Simulation summary

[r2SCAN] monoclinic MgLa2GeO6(112) slab (P21/c): surface energy γ = 1.27 J/m²
[r2SCAN] orthorhombic Ga4Ag4Sr3(011) slab (Immm): surface energy γ = 0.74 J/m²
[r2SCAN] trigonal SnCaTeO6(0001) slab (P312): surface energy γ = 0.89 J/m²
[r2SCAN] Hf2TaB6 (P6/mmm), (0001) surface: surface energy γ = 3.34 J/m²
[r2SCAN] hexagonal ZrHf3(21-30) slab (P63/mmc): surface energy γ = 1.97 J/m²
[r2SCAN] hexagonal TiLuB4(10-12) slab (P6/mmm): surface energy γ = 2.69 J/m²
[r2SCAN] monoclinic VO2(001) slab (C2): surface energy γ = 0.58 J/m²
[r²SCAN+rVV10] monoclinic Ge2AsTe4(51-1) slab (C2/m): surface energy γ = 0.27 J/m²
[r2SCAN] Nb2VC2 (C2/c), (131) surface: surface energy γ = 2.18 J/m²
[r2SCAN] monoclinic ZnAg2SiTe3S(001) slab (Cm): surface energy γ = 0.33 J/m²
[r2SCAN] V3C (P6322), (10-10) surface: surface energy γ = 2.98 J/m²
[r2SCAN] rhombohedral perovskite AlPrO3(01-18) slab: surface energy γ = 1.72 J/m²
[r2SCAN] monoclinic NiZr2P(111) slab (P21/m), no spin: surface energy γ = 1.74 J/m²
[r2SCAN] monoclinic Ti3AlKO8(100) slab (Cm): surface energy γ = 0.63 J/m²
[r2SCAN] Hf2ZrIrN (Cmcm), (131) surface: surface energy γ = 2.11 J/m²
[r²SCAN+rVV10] hexagonal Sr3Ra3Sb2N2(10-11) slab (P63/mmc) (remark: may be polar): surface energy γ = 0.79 J/m²